{"formula": "CoPdGe", "sg": "Cmcm, #63", "xc": "DFT (r2SCAN)", "mean atomic volume [Å^3/atom]": 14}
{"formula": "Sc₃N", "sg": "R3̄m, #166", "xc": "DFT (r2SCAN)", "maximum on-site magnetic moment [Bohr magnetons]": 0.48, "magnetisation μ_0M [T]": 0.00, "magnitude of the spin polarisation of the Fermi-level density of states [%]": 0.00, "E(lowest non-FM order) − E(FM) [meV per magnetic atom]": -32}
{"formula": "Li₃MgNi₃RuO₈", "sg": "P2, #3", "xc": "r²SCAN+U", "mean atomic volume [Å^3/atom]": 9}
{"formula": "ZnCr₂O₂(PO₄)₂", "sg": "P2₁/c, #14", "case": "double counting: following, kelvin: 600", "xc": "PBEsol+DMFT at 600 K", "magnetic-ion contribution to the states at the poorer edge of that gap [%]": 0.00}